Calculated properties

## hafnium nitride Hf2N (Pnnm, #58)
DFT-r2SCAN results
energy of formation: -1.38 eV/atom

## Zr2Nb2C3N (R-3m, #166)
DFT-r2SCAN results
energy of formation: -1.08 eV/atom